{"compound": "NaAg2OsCl8", "space_group": "No. 10", "method": "r2SCAN+rVV10", "DOS at the Fermi level (SOC included) [per eV per atom]": 0.24}
{"compound": "Ni3Ir2Ga3", "space_group": "No. 65", "method": "r2SCAN meta-GGA", "DOS at the Fermi level (SOC included) [per eV per atom]": 0.53}
{"compound": "Hf2MoCo", "space_group": "No. 123", "method": "r2SCAN meta-GGA", "DOS at the Fermi level (SOC included) [per eV per atom]": 0.77}
{"compound": "Ce2AuSi3", "space_group": "No. 187", "method": "r2SCAN meta-GGA", "DOS at the Fermi level (SOC included) [per eV per atom]": 1.06}
{"compound": "Sr2Rh4InSb3", "space_group": "P-4m2", "method": "r2SCAN meta-GGA", "DOS at the Fermi level (SOC included) [per eV per atom]": 0.60}
{"compound": "TiNi9Sn2", "space_group": "P4/mmm", "method": "r2SCAN meta-GGA", "DOS at the Fermi level (SOC included) [per eV per atom]": 0.39}
{"compound": "BaAg4Sn", "space_group": "No. 216", "method": "r2SCAN meta-GGA", "DOS at the Fermi level (SOC included) [per eV per atom]": 0.03}
{"compound": "Er5Au2Bi", "space_group": "I4/mcm", "method": "r2SCAN meta-GGA", "DOS at the Fermi level (SOC included) [per eV per atom]": 0.75}
{"compound": "LaAg4Sn2", "space_group": "No. 136", "method": "r2SCAN meta-GGA", "DOS at the Fermi level (SOC included) [per eV per atom]": 0.44}
{"compound": "NiPt2O6", "space_group": "No. 162", "method": "r2SCAN+U", "DOS at the Fermi level (SOC included) [per eV per atom]": 0.40}
{"compound": "Hf2Ir3Sn2", "space_group": "No. 160", "method": "r2SCAN meta-GGA", "DOS at the Fermi level (SOC included) [per eV per atom]": 0.56}
{"compound": "Co2Pd5Pt5", "space_group": "No. 12", "method": "r2SCAN meta-GGA", "DOS at the Fermi level (SOC included) [per eV per atom]": 1.01}
{"compound": "Ni3InSnSe2", "space_group": "R-3m", "method": "r2SCAN meta-GGA", "DOS at the Fermi level (SOC included) [per eV per atom]": 0.50}
{"compound": "Co5Ir", "space_group": "C2/m", "method": "r2SCAN meta-GGA", "DOS at the Fermi level (SOC included) [per eV per atom]": 0.86, "cohesive energy with SOC [eV atom⁻¹]": 4.91}
{"compound": "Ca2FeIr3Ge4", "space_group": "No. 115", "method": "r2SCAN meta-GGA", "DOS at the Fermi level (SOC included) [per eV per atom]": 0.51}
{"compound": "Y6Rh2AsTe3", "space_group": "No. 12", "method": "r2SCAN+rVV10", "DOS at the Fermi level (SOC included) [per eV per atom]": 0.56}
{"compound": "Pd3Au2In2", "space_group": "No. 12", "method": "r2SCAN meta-GGA", "DOS at the Fermi level (SOC included) [per eV per atom]": 0.37}
{"compound": "ScUTe3", "space_group": "No. 63", "method": "r2SCAN+rVV10", "DOS at the Fermi level (SOC included) [per eV per atom]": 0.16}
{"compound": "Ti5Ru4Ir", "space_group": "P4/mmm", "method": "r2SCAN meta-GGA", "DOS at the Fermi level (SOC included) [per eV per atom]": 0.37, "cohesive energy with SOC [eV atom⁻¹]": 6.26}
{"compound": "BaRhPdSn2", "space_group": "No. 119", "method": "r2SCAN meta-GGA", "DOS at the Fermi level (SOC included) [per eV per atom]": 0.63}
{"compound": "LaIr3Ga4", "space_group": "No. 123", "method": "r2SCAN meta-GGA", "DOS at the Fermi level (SOC included) [per eV per atom]": 0.61}
{"compound": "Sr6Al2Bi", "space_group": "No. 71", "method": "r2SCAN meta-GGA", "DOS at the Fermi level (SOC included) [per eV per atom]": 0.49}
{"compound": "Fe2TaS3", "space_group": "No. 11", "method": "r2SCAN+rVV10", "DOS at the Fermi level (SOC included) [per eV per atom]": 0.23, "cohesive energy with SOC [eV atom⁻¹]": 5.14}
{"compound": "BaNiRhSn2", "space_group": "No. 119", "method": "r2SCAN meta-GGA", "DOS at the Fermi level (SOC included) [per eV per atom]": 0.70}